Simulation summary

crystal, symmetry, system, method, static dielectric constant κ
double perovskite NaLa₂TaO₆, -, under biaxial strain of -2.4% in the (010) plane, DFT-r2SCAN, 23.5
Rb₂CdGeS₄, I4̄, -, DFT-PBEsol, 11.0